Simulation summary

Q: What does Stillinger-Weber (force field) give for ordered Cd0.75Zn0.25Se0.75Te0.25 in No. 8 (under 3 GPa) (remark: without LO-TO splitting)?
A: The maximum zone-center phonon frequency (no LO-TO splitting) is 311 cm⁻¹.

Q: What does SevenNet-0 (machine-learned potential) give for Ag7Sn in Fm-3m (remark: without LO-TO splitting)?
A: The maximum zone-center phonon frequency (no LO-TO splitting) is 147 cm⁻¹.

Task: estimate the PBEsol result for Fe4V in No. 139 (remark: doubtful; without LO-TO splitting).
Answer: maximum zone-center phonon frequency (no LO-TO splitting) 300 cm⁻¹

Q: What does r2SCAN+D3(BJ) give for BiCsFr2H2F4 in No. 139 (remark: without LO-TO splitting)?
A: The maximum zone-center phonon frequency (no LO-TO splitting) is 1292 cm⁻¹.

Q: What does PET-OMat-S (machine-learned potential) give for L12 Pt3Ti in No. 221 (remark: without LO-TO splitting)?
A: The maximum zone-center phonon frequency (no LO-TO splitting) is 168 cm⁻¹.

Task: estimate the r2SCAN result for ilmenite-type zinc metastannate (+3% (0001) biaxial strain) (remark: without LO-TO splitting).
Answer: maximum zone-center phonon frequency (no LO-TO splitting) 599 cm⁻¹

Task: estimate the r2SCAN result for AlSc5YN7 in No. 160 (-1% [1-100] uniaxial strain) (remark: without LO-TO splitting).
Answer: maximum zone-center phonon frequency (no LO-TO splitting) 695 cm⁻¹

Task: estimate the PBEsol result for SrZnO2 in Pnma (remark: without LO-TO splitting).
Answer: maximum zone-center phonon frequency (no LO-TO splitting) 630 cm⁻¹

Q: What does r2SCAN give for InGa5AlSb7 in R3m (remark: without LO-TO splitting)?
A: The maximum zone-center phonon frequency (no LO-TO splitting) is 325 cm⁻¹.

Q: What does r2SCAN give for ZrLaSbO6 in No. 149 (remark: without LO-TO splitting)?
A: The maximum zone-center phonon frequency (no LO-TO splitting) is 658 cm⁻¹.

Q: What does rVV10 give for TiSn2Se4Te2 in No. 12 (under 3 GPa) (remark: without LO-TO splitting)?
A: The maximum zone-center phonon frequency (no LO-TO splitting) is 242 cm⁻¹.

Task: estimate the PBEsol result for PdMo4Si5 in No. 123 (remark: without LO-TO splitting).
Answer: maximum zone-center phonon frequency (no LO-TO splitting) 301 cm⁻¹